First-principles data

diamond cubic Si (Fd-3m), interstitial Cu, charge 0, spin 1/2, about Td symmetry, nucleus: Cu with 10 Si at 2.42 to 2.76 Å, part of the defect and with the most spin by HSE (remark: not checked against measurements; probably depends on the cell's size) → copper-63 quadrupolar coupling constant 0.00 MHz
cubic yttrium(III) oxide, Cu atom occupying an Y lattice site, charge +2, spin 1, on the Y site with 6 O at a mean 2.28 Å, about C1 symmetry, nucleus: Cu with 4 O at 1.85 to 1.90 Å, part of the defect, 3.05 Å from the atom with the most spin by PBEsol on HSE06 geometries (remark: not checked against measurements; a lower, rearranged state exists) → copper-63 quadrupolar coupling constant 67.9 MHz
m-hafnium dioxide, Lu atom occupying a Hf lattice site neighboring a Cu interstitial defect, charge +1, spin 1/2, about C1 symmetry, nucleus: Cu with 4 O at 1.90 to 1.92 Å and 2 Hf at 2.55 Å, part of the defect and with the most spin by PBEsol on HSE06 geometries (remark: not checked against measurements) → copper-63 quadrupolar coupling constant -11.6 MHz
alpha-quartz silicon dioxide, Zr atom occupying a Si lattice site neighboring a Cu interstitial defect, charge 0, spin 1/2, about C1 symmetry, nucleus: Cu with 3 O at 2.13 to 2.44 Å and 1 Zr at 2.61 Å, part of the defect and with the most spin by HSE (remark: not checked against measurements; this charge is never the stable one) → copper-63 quadrupolar coupling constant 17.3 MHz, electric field gradient asymmetry parameter 0.76